AgNbBr$_{6}$ (#148)
functional: r²SCAN+rVV10
m$_{h}$* (ab plane): 1.8 m_e
hole effective mass along c: 2.4 m_e

MgVO$_{3}$ (#63)
functional: r²SCAN+U
avg. spin mag. moment per V (own + induced): 1 Bohr magnetons